RhCo2Ni(110) slab (No. 99), 5.4 Å film | HSE (remark: doubtful: the cells may be in different spin or electronic states, so their differences needn't come from the stated change) | density of states within about 0.2 eV of the Fermi level: 0.254 states/eV per atom | spin polarisation near the Fermi level: 5.32 % | largest spin moment on one atom: 2.252 μB